First-principles data

clean Ru(0001), surface Ru atom (bonded to 9 Ru, and to Ni of the adsorbate; level with the adsorbate-free surface's top heavy atom; one of 2 alike) beside intact adsorbed NiCp2, adsorbate coverage of 0.99 per nm² by r2SCAN+rVV10 (remark: partly dissociated, with a bond stretched by over 18%) → d_min(Ru–Ru) 2.56 Å, maximum Ru–Ru bond length 2.92 Å, Ru–Ni bond length to the adsorbate 2.35 Å